{"compound": "CSiO4", "space_group": "P-6m2, hexagonal", "method": "DFT (PBEsol)", "calculated lowest direct band-gap energy E_dir [eV]": 6.138}
{"compound": "Bi2SbTe3", "space_group": "P3m1", "system": "-2% biaxial strain in the (0001) plane", "method": "DFT-LDA", "remark": "doubtful: the gap is so narrow that the bands may be crossed or inverted", "calculated lowest direct band-gap energy E_dir [eV]": 0.099}
{"compound": "AlB3N2P2", "space_group": "R3m, rhombohedral", "system": "under an applied pressure of 9 GPa", "method": "B3LYP", "calculated lowest direct band-gap energy E_dir [eV]": 2.722}
{"compound": "ordered Hf0.75Zr0.25O2", "space_group": "Pmm2, orthorhombic", "system": "(100) in-plane biaxial strain of +1.6%", "method": "HSE06@PBE", "calculated lowest direct band-gap energy E_dir [eV]": 6.389}